Simulation summary

1. YHg2Te [Cmcm]: Meep, on r2SCAN+rVV10 extinction ratio of the wire grid at 365 nm 29.7 dB, transmittance of the wire-grid polariser at a wavelength of 365 nm 66 %